{"compound": "amorphous-phase Zn2SiO4", "system": "reaction Zn-O + H2 → Zn-H + H-O of one molecule with one Zn-O bond, for one 3.4 Å bond chosen for a low-energy transition state, attacked Zn bonded to 3 O, leaving O bonded to 1 Si and 1 Zn at 107° and 120° to that bond", "method": "transition-state theory on r2SCAN+rVV10", "remark": "not checked against measurements; a learned potential made the glass; other bonds change too; may be several orders of magnitude too high; the search is unsure in glasses with a metal; reducing the cations instead may be far more favourable; the attacked bond doesn't fully break; no tunnelling or back reaction", "log10 of the reaction rate constant k in s⁻¹ at 25 °C, starting from the molecular precursor state beside the bond": 11.0}
{"compound": "outward diffusive transport of H at the mixed Al–Ru termination of RuAl(110)", "system": "10.5 H atoms per nm² adsorbed (8 per cell), weakest-bound atom only, from its most stable site no deeper than 2.15 Å to the most stable adsorption site, remaining H left on the surface, over-the-barrier only", "method": "r2SCAN+rVV10 + harmonic transition-state theory on rescaled rev-vdW-DF2 geometries and vibrations", "remark": "not checked against measurements; the slab may have a lower magnetic state", "log10 k (k in s⁻¹) at 200 °C": 12.8, "log10 k (k in s⁻¹) at 300 °C": 12.9, "log10 k (k in s⁻¹) at 400 °C": 13.0}
{"compound": "outward diffusion of F at the Mo(100) surface", "system": "1.3 F atoms/nm², from its most stable site up to 2.15 Å deep to that on the surface", "method": "BEEF-vdW + harmonic transition-state theory on rescaled rev-vdW-DF2 geometries and vibrations", "remark": "not checked against measurements", "log10 k (k in s⁻¹) at 200 °C": 9.4, "log10 k (k in s⁻¹) at 300 °C": 9.9, "log10 k (k in s⁻¹) at 400 °C": 10.2}
{"compound": "outward F diffusion at NiAl(100) (Al-terminated)", "system": "least tightly bound of 3 adsorbed F per cell (4.5 per nm²), returning to its most stable surface site from its most stable site up to 2.15 Å below, with the others kept on the surface", "method": "rev-vdW-DF2 + harmonic transition-state theory", "remark": "not checked against measurements; metastable, as a structure with another adatom moved lies lower; a lower minimum on the inner side makes the barrier from there higher; the saddle leads to a state with another adatom moved", "log10 k (k in s⁻¹) at 200 °C": 5.9, "log10 k (k in s⁻¹) at 300 °C": 7.2, "log10 k (k in s⁻¹) at 400 °C": 8.1}